First-principles data

RPBE predicts that a N3≡Ga• dangling bond near the SiO₂/Al₀.₂₅Ga₀.₇₅N polar-face interfaces (0.6 Å into the Al0.25Ga0.75N from interface 1, the metal face, (0001), of Al0.25Ga0.75N against SiO2, total charge 0, reaction: among the atoms of Ga• + HF, a step that breaks F-H and forms Al-F and O-H) (remark: one path at one site in one model; a more direct path may be much lower; an end point may not be fully relaxed; a doubtful saddle; no saddle lies above both ends; more than one step, with one saddle converged; not checked against measurements) has a transition-state energy, ETS, with the bare neutral dangling bond and HF in the gas phase as the energy zero of -0.13 eV. HSE06 gives a N3≡Ga• dangling bond near the Si₃N₄/GaN polar-face interfaces (0.6 Å into the GaN from interface 1, the Ga face, (0001), of GaN against Si3N4, total charge 0, reaction: Ga• + HF → Ga-F + H) (remark: one path at one site in one model; the released atom ends up bonded, not free; an end point may not be fully relaxed; more than one step, with one saddle converged; not checked against measurements) a transition-state energy, ETS, with the bare neutral dangling bond and HF in the gas phase as the energy zero of 0.89 eV. HISS predicts that a near-interface Ga dangling bond backed by three N, SiO₂ on GaN(11̄00) (0.7 Å into the GaN from interface 2, total charge 0, reaction: Ga• + HF → Ga-F + H) (remark: one path at one site in one model; an end point may not be fully relaxed; more than one step, with one saddle converged; not checked against measurements) has a transition-state energy, ETS, with the bare neutral dangling bond and HF in the gas phase as the energy zero of 1.75 eV.